the gas-phase ligand exchange Ta((CH3)3CN)(N(CH3)2)3 + SiH2Cl2 → TaH((CH3)3CN)(N(CH3)2)2 + SiHCl2N(CH3)2
functional: ωB97M-V//ωB97X-D3(BJ)
Eckart transmission coefficient for the highest-energy transition state at 100 °C: 1
Eckart transmission coefficient for the highest-energy transition state at 200 °C: 1
Eckart transmission coefficient for the highest-energy transition state at 300 °C: 1
Eckart transmission coefficient for the highest-energy transition state at 400 °C: 1

protolytic elimination of HCl from TiCl₄ + PH₃ to form Ti(PH₂)Cl₃ in the gas phase
functional: ωB97M-V//ωB97X-D3(BJ)
Eckart transmission coefficient for the highest-energy transition state at 100 °C: 1.7
Eckart transmission coefficient for the highest-energy transition state at 200 °C: 1.4
Eckart transmission coefficient for the highest-energy transition state at 300 °C: 1.2
Eckart transmission coefficient for the highest-energy transition state at 400 °C: 1.2

protolytic elimination of HF from MoF₅ + N₂H₄ to form Mo(NH₂NH)F₄ in the gas phase
functional: ωB97M-V//ωB97X-D3(BJ)
Eckart transmission coefficient for the highest-energy transition state at 100 °C: 1
Eckart transmission coefficient for the highest-energy transition state at 200 °C: 1
Eckart transmission coefficient for the highest-energy transition state at 300 °C: 1
Eckart transmission coefficient for the highest-energy transition state at 400 °C: 1

the gas-phase abstraction Al(CH3)3 + CF3 → Al(CH2)(CH3)2 + CHF3
functional: ωB97M-V//ωB97X-D3(BJ)
Eckart transmission coefficient for the highest-energy transition state at 100 °C: 4.9
Eckart transmission coefficient for the highest-energy transition state at 200 °C: 2.7
Eckart transmission coefficient for the highest-energy transition state at 300 °C: 2
Eckart transmission coefficient for the highest-energy transition state at 400 °C: 1.6

protolytic elimination of CH₄ from Ga(CH₃)₂(OH) + H₂O to form Ga(CH₃)(OH)₂ in the gas phase
functional: ωB97M-V//ωB97X-D3(BJ)
Eckart transmission coefficient for the highest-energy transition state at 100 °C: 4.4
Eckart transmission coefficient for the highest-energy transition state at 200 °C: 2.3
Eckart transmission coefficient for the highest-energy transition state at 300 °C: 1.8
Eckart transmission coefficient for the highest-energy transition state at 400 °C: 1.5

gas-phase oxidative addition of CH₃OH to MoBr₄ to form MoH(CH₃O)Br₄
functional: ωB97M-V//ωB97X-D3(BJ)
remark: spin-contaminated
κ_Eckart (singlet path, highest TS, 100 °C): 1.9
κ_Eckart (singlet path, highest TS, 200 °C): 1.5
κ_Eckart (singlet path, highest TS, 300 °C): 1.3
κ_Eckart (singlet path, highest TS, 400 °C): 1.2

gas-phase reaction RuOF₄ + (CH₃)₂NNH₂ → RuO(CH₃N(CH₃)NH)F₃ + HF
functional: ωB97M-V//ωB97X-D3(BJ)
Eckart transmission coefficient for the highest-energy transition state at 100 °C: 1
Eckart transmission coefficient for the highest-energy transition state at 200 °C: 1
Eckart transmission coefficient for the highest-energy transition state at 300 °C: 1
Eckart transmission coefficient for the highest-energy transition state at 400 °C: 1

gas-phase abstraction Rh(EtCp)(chd) + OH → Rh(cyclo[C(CH2CH2)CHCHCHCH])(chd) + H2O, chd: 1,3-cyclohexadiene
functional: ωB97M-V//ωB97X-D3(BJ)
Eckart transmission coefficient for the highest-energy transition state at 100 °C: 1
Eckart transmission coefficient for the highest-energy transition state at 200 °C: 1
Eckart transmission coefficient for the highest-energy transition state at 300 °C: 1
Eckart transmission coefficient for the highest-energy transition state at 400 °C: 1